CdSnO3 (space group Pnma), Ga substituting for Sn, 1 in 8 / r2SCAN+D3(BJ)-ATM / substitution energy E_sub: 1.94 eV
tetragonal CaInMg (space group I4/mmm), Ag_Mg, 1-in-10 replacement / PBEsol / substitution energy E_sub: -0.19 eV
rhombohedral ordered BaMg1.5Zn0.5 (space group R-3m), Cd_Mg, 1-in-12 replacement / MACE-MPA-0 (machine-learned potential) / substitution energy E_sub: -0.43 eV
elemental silicon-III, W_Si, 1-in-64 replacement / r2SCAN+rVV10 / substitution energy E_sub: 2.72 eV
Ca2N (space group R-3m), C substituting for N, 1 in 16 / r2SCAN / substitution energy E_sub: 3.48 eV
triclinic Ge7Si5Sn2 (space group P1), C_Ge (site 2 of 7), 1-in-14 replacement / PBEsol / substitution energy E_sub: 1.30 eV
tetragonal Ca3In12Sn (space group P4/mmm), Mg_In (site 3 of 5), 1-in-24 replacement / optB88-vdW (remark: doubtful: it includes the strain energy of another functional's geometry) / substitution energy E_sub: 0.16 eV
orthorhombic AlCu3Ni4 (space group Pmm2), Hg_Al, 1-in-4 replacement / PBEsol / substitution energy E_sub: 2.11 eV
trigonal Ga2InSb3 (space group P3m1), Sn_Sb (site 3 of 6), 1-in-18 replacement / HSE06 (remark: doubtful: it includes the strain energy of another functional's geometry) / substitution energy E_sub: 0.94 eV
fcc elemental rhodium, Mg_Rh, 1-in-27 replacement / r2SCAN / substitution energy E_sub: -0.70 eV
cubic Ag3Pt (space group Pm-3m), Re_Ag, 1-in-24 replacement / r2SCAN+SOC / substitution energy E_sub: 1.97 eV
monoclinic Pb3S4SeSn2 (space group C2), Bi_Pb (site 3 of 3), 1-in-15 replacement / r2SCAN+SOC (remark: doubtful: it includes the strain energy of another functional's geometry) / substitution energy E_sub: 0.92 eV